{"compound": "L10 PtPd", "system": "(101)-oriented surface, 6.7-Å-thick slab", "method": "GGA-PBEsol", "⟨dNN⟩ [Å]": 2.714, "film thickness (nucleus to nucleus) [Å]": 4.614, "shortest interatomic distance [Å]": 2.682}
{"compound": "SnGeN₂", "space_group": "Ima2", "system": "(010)-oriented surface, 11.7-Å-thick slab", "method": "GGA-PBE", "⟨dNN⟩ [Å]": 1.941, "film thickness (nucleus to nucleus) [Å]": 9.851, "shortest interatomic distance [Å]": 1.747}
{"compound": "TiInAs₂", "space_group": "P3m1", "system": "(112̄0)-oriented surface, 4.2-Å-thick slab", "method": "GGA-PBE", "⟨dNN⟩ [Å]": 2.684, "film thickness (nucleus to nucleus) [Å]": 2.248, "shortest interatomic distance [Å]": 2.585}
{"compound": "Co₅Ge₂Si₃", "space_group": "C2/m", "system": "(100)-oriented surface, 17.9-Å-thick slab", "method": "GGA-PBEsol", "⟨dNN⟩ [Å]": 2.313, "film thickness (nucleus to nucleus) [Å]": 16.91, "shortest interatomic distance [Å]": 2.179}
{"compound": "MoHfN₂", "space_group": "Pnnm", "system": "(100)-oriented surface, 10.1-Å-thick slab", "method": "GGA-PBEsol", "⟨dNN⟩ [Å]": 2.161, "film thickness (nucleus to nucleus) [Å]": 8.717, "shortest interatomic distance [Å]": 2.095}
{"compound": "cobalt metal (Co)", "space_group": "Fd3̄m", "system": "(001)-oriented surface, 4.3-Å-thick slab", "method": "GGA-PBE", "⟨dNN⟩ [Å]": 2.288, "film thickness (nucleus to nucleus) [Å]": 3.231, "shortest interatomic distance [Å]": 2.205}
{"compound": "Mn2GaSi", "space_group": "Pmn21", "system": "(100) surface, 7.7 Å film", "method": "GGA-PBE", "⟨dNN⟩ [Å]": 2.437, "film thickness (nucleus to nucleus) [Å]": 6.464, "shortest interatomic distance [Å]": 2.410}
{"compound": "Ga₂NAs", "space_group": "P3m1", "system": "(112̄0)-oriented surface, 5.4-Å-thick slab", "method": "GGA-PBE", "⟨dNN⟩ [Å]": 2.058, "film thickness (nucleus to nucleus) [Å]": 4.578, "shortest interatomic distance [Å]": 1.883}
{"compound": "3R-MoSe2", "space_group": "R3m", "system": "sheet, 2 layers", "method": "r²SCAN+D3(BJ)", "⟨dNN⟩ [Å]": 2.527, "vertical distance between the top and bottom atoms [Å]": 9.834, "average interlayer spacing [Å]": 6.519}
{"compound": "NbSe2", "space_group": "P63/mmc", "system": "sheet, 2 layers", "method": "PBE+D3(BJ)", "⟨dNN⟩ [Å]": 2.592, "vertical distance between the top and bottom atoms [Å]": 9.496, "average interlayer spacing [Å]": 6.120}
{"compound": "BiSbS3", "space_group": "P21/m", "system": "sheet, 2 layers", "method": "PBE+D3(BJ)", "⟨dNN⟩ [Å]": 2.666, "vertical distance between the top and bottom atoms [Å]": 15.73, "average interlayer spacing [Å]": 9.166}
{"compound": "PdBi", "space_group": "P6₃/mmc", "system": "(112̄0)-oriented surface, 6.4-Å-thick slab", "method": "GGA-PBEsol", "⟨dNN⟩ [Å]": 2.756, "film thickness (nucleus to nucleus) [Å]": 4.231, "shortest interatomic distance [Å]": 2.718}
{"compound": "zirconium(III) nitride (ZrN)", "space_group": "P6₃/mmc", "system": "(101̄0)-oriented surface, 11.0-Å-thick slab", "method": "GGA-PBEsol", "⟨dNN⟩ [Å]": 2.230, "film thickness (nucleus to nucleus) [Å]": 9.598, "shortest interatomic distance [Å]": 2.186}
{"compound": "wurtzite gallium mononitride", "system": "(101̄0)-oriented surface, 11.0-Å-thick slab", "method": "GGA-PBEsol", "⟨dNN⟩ [Å]": 1.890, "film thickness (nucleus to nucleus) [Å]": 9.146, "shortest interatomic distance [Å]": 1.810}
{"compound": "Ti₂CN", "space_group": "R3̄m", "system": "(112̄0)-oriented surface, 4.5-Å-thick slab", "method": "GGA-PBE", "⟨dNN⟩ [Å]": 2.089, "film thickness (nucleus to nucleus) [Å]": 3.160, "shortest interatomic distance [Å]": 2.047}
{"compound": "ytterbium(II) telluride (YbTe)", "system": "film, in (001) orientation,, around 12 angstroms thick, outermost ytterbium swapped out for cadmium", "method": "GGA-PBEsol", "⟨dNN⟩ [Å]": 3.055, "vertical distance between the top and bottom atoms [Å]": 9.557, "substituent–host nearest-neighbor distance in the film [Å]": 3.055}
{"compound": "germanium(II) sulfide (GeS)", "space_group": "R3m", "system": "(112̄0)-oriented surface, 7.5-Å-thick slab", "method": "GGA-PBEsol", "⟨dNN⟩ [Å]": 2.429, "film thickness (nucleus to nucleus) [Å]": 5.645, "shortest interatomic distance [Å]": 2.398}
{"compound": "HfZrO4", "space_group": "Pc", "system": "(010) surface, 15.1 Å film", "method": "GGA-PBEsol", "⟨dNN⟩ [Å]": 2.058, "film thickness (nucleus to nucleus) [Å]": 14.29, "shortest interatomic distance [Å]": 1.959}
{"compound": "TaNb3Se8", "system": "sheet", "method": "GGA-PBEsol", "⟨dNN⟩ [Å]": 2.580, "vertical distance between the top and bottom atoms [Å]": 3.408, "unit cell dimension a [Å]": 6.846, "mean nearest-neighbour (NN) distance of tantalum for a coordination number of 6 [Å]": 2.581, "mean nearest-neighbour (NN) distance of niobium for a coordination number of 6 [Å]": 2.590}
{"compound": "BaMoS4", "space_group": "I41/a", "system": "(001) surface, 8.1 Å film", "method": "r²SCAN", "⟨dNN⟩ [Å]": 2.346, "film thickness (nucleus to nucleus) [Å]": 6.668, "shortest interatomic distance [Å]": 2.176}
{"compound": "KSbS₂", "space_group": "C2/c", "system": "(001)-oriented surface, 5.9-Å-thick slab", "method": "GGA-PBE", "⟨dNN⟩ [Å]": 2.623, "film thickness (nucleus to nucleus) [Å]": 3.228, "shortest interatomic distance [Å]": 2.359}
{"compound": "GaTeCl", "space_group": "Pnnm", "system": "2D sheet, 2 layers thick", "method": "r²SCAN+D3(BJ)", "⟨dNN⟩ [Å]": 2.330, "vertical distance between the top and bottom atoms [Å]": 12.46, "average interlayer spacing [Å]": 7.257}
{"compound": "sellaite (magnesium difluoride)", "system": "(100)-oriented surface, 9.3-Å-thick slab", "method": "GGA-PBEsol", "⟨dNN⟩ [Å]": 1.950, "film thickness (nucleus to nucleus) [Å]": 8.930, "shortest interatomic distance [Å]": 1.905}
{"compound": "vanadium(III) oxide bromide (VOBr)", "space_group": "Pmmn", "system": "2D sheet, 2 layers thick", "method": "PBE+D3(BJ)", "⟨dNN⟩ [Å]": 2.133, "vertical distance between the top and bottom atoms [Å]": 13.76, "average interlayer spacing [Å]": 8.316}
{"compound": "Nb2Mn", "system": "(0001) film, about 11 Å thick ({111} on the underlying cubic axes), with Ti for the outermost Nb", "method": "GGA-PBE", "⟨dNN⟩ [Å]": 2.635, "vertical distance between the top and bottom atoms [Å]": 10.12, "substituent–host nearest-neighbor distance in the film [Å]": 2.717}
{"compound": "HfSTe", "space_group": "P6₃mc", "system": "2D sheet, 4 layers thick", "method": "PBE+D3(BJ)", "⟨dNN⟩ [Å]": 2.664, "vertical distance between the top and bottom atoms [Å]": 22.91, "average interlayer spacing [Å]": 6.500}
{"compound": "L10 iron platinum", "space_group": "P4/mmm", "system": "(110)-oriented surface, 3.8-Å-thick slab", "method": "GGA-PBEsol", "⟨dNN⟩ [Å]": 2.560, "film thickness (nucleus to nucleus) [Å]": 1.870, "shortest interatomic distance [Å]": 2.544}
{"compound": "CuTa₃", "space_group": "Pm3̄m", "system": "(111)-oriented surface, 9.3-Å-thick slab", "method": "GGA-PBEsol", "⟨dNN⟩ [Å]": 2.787, "film thickness (nucleus to nucleus) [Å]": 6.863, "shortest interatomic distance [Å]": 2.770}
{"compound": "SnSc₂O₅", "space_group": "Cmcm", "system": "(001)-oriented surface, 10.4-Å-thick slab", "method": "GGA-PBEsol", "⟨dNN⟩ [Å]": 1.988, "film thickness (nucleus to nucleus) [Å]": 8.460, "shortest interatomic distance [Å]": 1.848}
{"compound": "CoMo₂S₄", "space_group": "C2/m", "system": "(110)-oriented surface, 9.2-Å-thick slab", "method": "GGA-PBE", "⟨dNN⟩ [Å]": 2.300, "film thickness (nucleus to nucleus) [Å]": 8.669, "shortest interatomic distance [Å]": 2.228}
{"compound": "NiAs-type vanadium monophosphide", "space_group": "P6₃/mmc", "system": "(101̄0)-oriented surface, 10.9-Å-thick slab", "method": "GGA-PBE", "⟨dNN⟩ [Å]": 2.354, "film thickness (nucleus to nucleus) [Å]": 9.996, "shortest interatomic distance [Å]": 2.301}
{"compound": "Ga₂NP", "space_group": "Pmn2₁", "system": "(100)-oriented surface, 3.5-Å-thick slab", "method": "GGA-PBEsol", "⟨dNN⟩ [Å]": 1.949, "film thickness (nucleus to nucleus) [Å]": 2.733, "shortest interatomic distance [Å]": 1.837}